Calculated properties

| Crystal | Symmetry | Case | Method | Remark | Result |
|---|---|---|---|---|---|
| Yb3Cu4Si4 | C2/m | - | r2SCAN meta-GGA | doubtful: two programs disagree under PBEsol | electronic DOS in a window of about ±0.4 eV centered on the Fermi energy 3.281 states/eV per atom |
| Ag2Te2Se(001) slab | C2/m | 17.1 Å thick film | DFT (PBEsol) | - | avg. NN distance r_NN 2.748 Å; film thickness measured between the outermost atomic centers 14.29 Å; shortest interatomic distance d_min 2.741 Å |
| RbCaCl3(100) slab | P4/mbm | 11.0 Å thick film | LAK | doubtful: it includes the strain energy of another functional's geometry | surface energy 0.35 J/m² |
| LaPt3Sb | I4mm | neutral interstitial antimony, pure-element reservoirs, 25-atom supercell | PET-MAD-S 1.6 (machine-learned potential) | doubtful: the cell, or its vacuum, may be too small for this result | formation energy E_f 0.99 eV |
| K2NaNbO4 | I-4 | - | DFT (PBEsol) | - | lowest ω_opt(Γ) (< 0 if imaginary) 84.75 cm^-1 |
| Y3Ru2Zn | P4/mmm | (110) surface, 7.2 Å film | BEEF-vdW | - | workfunction 3.86 eV |
| ordered MgGa0.5Al1.5O4 | R3m | neutral aluminum antisite on the magnesium site (6-fold site), pure-element reservoirs, 56-atom supercell | r²SCAN+D3(BJ)-ATM | - | formation energy E_f 1.16 eV |
| Hf3Se | Cmcm | tin on the hafnium site (15-fold site), 1/18 substitution | optB88-vdW | doubtful: it includes the strain energy of another functional's geometry | ΔE_sub 1.12 eV |
| BaCa2LaAg4 | R-3m | neutral lanthanum antisite on the calcium site, 32-site supercell | HSE06 hybrid DFT | - | electronic DOS in a window of about ±0.4 eV centered on the Fermi energy 0.611 states/eV per atom |
| HfCo2Ga | P63/mmc | - | PBEsol+DMFT | - | largest local d moment surviving at long times in the paramagnet 0.273 Bohr magnetons; highest instantaneous on-site magnetic moment of the d electrons 1.430 Bohr magnetons |
| Th2Tl2Au2Se5S | Amm2 | - | HSE06 hybrid DFT | - | calculated bandgap energy 2.13 eV |
| α-UO3 | P-3m1 | neutral H interstitial, 36-atom cell | r2SCAN meta-GGA | - | net spin magnetization integrated over the cell 1 Bohr magnetons; maximum atom-resolved spin moment 0.394 Bohr magnetons |